Computed values

Compound	Symmetry	System	Theory	Result
Rh3Ga	P63/mmc	-	PBE	volume 14.2 Å³ per atom
La2O2I	P4/nmm	compare: mixture	RPBE against the same mixture	energy in RPBE above the mixture of its competing phases -30 meV per atom